Computed values

| compound | symmetry | system | theory | remark | result | experimental value |
|---|---|---|---|---|---|---|
| SrPtZn | No. 62 | - | SevenNet-l3i5 (machine-learned potential) | - | bulk modulus 68 GPa | - |
| La3ZnO | Imma | neutral C interstitial, 30-atom cell, from the pure elements | GGA-PBEsol | doubtful: the cell, or its vacuum, may be too small for this result | formation energy 0.37 eV | - |
| BaPd<sub>2</sub>Al<sub>3</sub> | No. 191 | substitutional Ag on the Pd site (Ag<sub>Pd</sub>), substitution level 1/12 | SCAN+rVV10 | - | density of states within about 0.4 eV of the Fermi level 0.578 states/eV per atom | - |
| Hf3Ta2NbC6 | P-3m1 | - | vdW-DF2 | - | density of states within about 0.4 eV of the Fermi level 0.305 states/eV per atom | - |
| LaY<sub>4</sub>Al<sub>2</sub> | No. 166 | - | GGA-PBEsol | - | formation energy -0.22 eV/atom | - |
| Na<sub>2</sub>Te<sub>2</sub>AsPO<sub>10</sub> | No. 1 | - | PBEsol+D3(BJ) | doubtful: it includes the strain energy of another functional's geometry | energy of mixing from NaTePO5 and NaTeAsO5 in the P-1 structure 3.289 meV/atom | - |
| YNiGe | No. 62 | neutral B at an interstitial site (B<sub>i</sub>), 24-atom supercell | r²SCAN | - | largest shift of a host atom 0.289 Å | - |
| Fe<sub>6</sub>Co<sub>2</sub>Pd<sub>3</sub>Ni | No. 99 | substitutional Cr on the Fe site (Cr<sub>Fe</sub>) (site 3 of 6), Cr doping level: 16.7% | HSE06 | - | density of states within about 0.4 eV of the Fermi level 0.396 states/eV per atom; spin polarisation near the Fermi level -23.72 %; net spin moment of the cell 23.39 μB; largest spin moment on one atom 3.414 μB | - |
| RhPtGe | No. 216 | neutral Pt on the Rh site (Pt<sub>Rh</sub>), 24-atom supercell, elemental reference states | GGA-PBEsol | - | formation energy 0.04 eV | - |
| MoN | No. 194 | substitutional Ga on the Mo site (Ga<sub>Mo</sub>) (site 1 of 2), substitution level 1/16 | vdW-DF3-opt1 | doubtful: it includes the strain energy of another functional's geometry | substitution energy 2.25 eV | - |
| V<sub>2</sub>HfTa<sub>2</sub>C<sub>5</sub> | No. 160 | neutral Hf vacancy (Vac<sub>Hf</sub>), 40-atom supercell, elemental reference states | PET-OMat-S (machine-learned potential) | - | formation energy 5.71 eV | - |
| LaScPd<sub>6</sub> | No. 123 | neutral Sc on the La site (Sc<sub>La</sub>), 32-atom supercell, elemental reference states | r²SCAN | - | formation energy -0.10 eV | - |
| Zr<sub>3</sub>Fe<sub>2</sub>Rh(101) surface | No. 123 | 12.0-Å-thick slab | vdW-DF-cx | - | work function 3.15 eV | - |
| Ti6Nb3FeCo2 | Cmmm | - | r²SCAN | doubtful | shear modulus (Hill average) 51.21 GPa; Young's modulus (Hill average) 137.7 GPa; highest zone-centre vibration of the computed cell 276.5 cm⁻¹; energy of mixing from Ti2NbCo and Ti2NbFe in the P4/mmm structure -41.79 meV/atom; Poisson's ratio (Hill average) 0.344; longitudinal speed of sound in a polycrystal 5.701 km/s | - |
| MoFeRhNi | No. 119 | neutral Fe vacancy (V<sub>Fe</sub>), 36-atom supercell, elemental reference states | GGA-PBEsol | - | formation energy 1.65 eV | - |
| WRh<sub>5</sub> | No. 189 | - | optB86b-vdW | - | density of states within about 0.4 eV of the Fermi level 1.046 states/eV per atom | - |
| ZnSiO<sub>3</sub> | No. 72 | substitutional Co on the Si site (Co<sub>Si</sub>), substitution level 1/8 | DSH | doubtful | computed widest gap near the Fermi level 5.782 eV | - |
| Pb<sub>3</sub>SeTe<sub>2</sub>(010) surface | No. 59 | 12.7-Å-thick slab | HSE12 | - | computed band gap 1.62 eV | - |
| YScTa<sub>2</sub>Ir<sub>4</sub>Sb<sub>2</sub>P<sub>2</sub> | No. 6 | - | PET-OMAD-S (machine-learned potential) | - | transverse speed of sound in a polycrystal 2.282 km/s; elastic Debye temperature 284.6 K | - |
| MgNiN(110) surface | No. 123 | 11.0-Å-thick slab | LDA | - | density of states within about 0.2 eV of the Fermi level 0.602 states/eV per atom; spin polarisation near the Fermi level -2.47 % | - |
| Ta<sub>4</sub>InSe<sub>4</sub>S<sub>4</sub>(001) surface | No. 216 | 15.6-Å-thick slab | r²SCAN | - | density of states within about 0.2 eV of the Fermi level 0.362 states/eV per atom | - |
| SrPb<sub>3</sub>Ba<sub>2</sub>B<sub>2</sub>N<sub>6</sub> | No. 107 | - | r²SCAN | - | volume 19.1 Å³/atom | - |
| Rb2PdF2Cl2 | Pmm2 | neutral F vacancy, 28-atom cell | PBEsol+DMFT | - | largest lasting moment of a d shell in the paramagnet 0.803 μB; largest instantaneous moment of a d shell 0.928 μB | - |
| CuNb2Se6 | C2/m | sheet, 1 layer | optB88-vdW | - | computed band gap 0.00 eV | - |
| Ti<sub>5</sub>Se<sub>4</sub> | No. 87 | substitutional Sn on the Ti site (Sn<sub>Ti</sub>) (7-fold site), substitution level 1/15 | r²SCAN | - | density of states within about 0.4 eV of the Fermi level 0.654 states/eV per atom | - |
| PtSeS | No. 10 | - | r²SCAN | doubtful: it includes the strain energy of another functional's geometry | energy of mixing from PtS2 and PtSe2 in the R-3m structure 2.867 meV/atom | - |
| BaAuSn(11-20) surface | No. 194 | 7.0-Å-thick slab | rev-vdW-DF2 | doubtful: it includes the strain energy of another functional's geometry | surface energy 0.74 J/m2 | - |
| ordered TiPtSe<sub>3.5</sub>Te<sub>0.5</sub> | No. 6 | neutral Se vacancy (V<sub>Se</sub>) (site 6 of 7), 24-atom supercell | MVS | - | density of states within about 0.4 eV of the Fermi level 0.386 states/eV per atom | - |
| Sr2PtZn | P21/m | (010) surface, 8.8 Å film | r²SCAN | - | density of states within about 0.2 eV of the Fermi level 0.420 states/eV per atom | - |
| Ge<sub>2</sub>PtSe<sub>2</sub>Te<sub>2</sub> | - | atomically thin sheet | vdW-DF3-opt1 | - | ionization energy 5.64 eV | - |
| Sc<sub>4</sub>PSe<sub>2</sub>S | No. 10 | neutral S interstitial (S<sub>i</sub>), 32-atom supercell, elemental reference states | HSE06 | doubtful: it includes the strain energy of another functional's geometry | formation energy 1.89 eV | - |
| C40 TiSi<sub>2</sub>(0001) surface | No. 180 | 8.7-Å-thick slab | LDA | - | work function 4.07 eV | TiSi2 (Fddd): work function = 3.95 eV |